DFT results

We ran LDA on CdHg3Zn4S8 (space group P3m1, #156) (remark: doubtful: it includes the strain energy of another functional's geometry) and found that its formation energy is -0.57 eV/atom.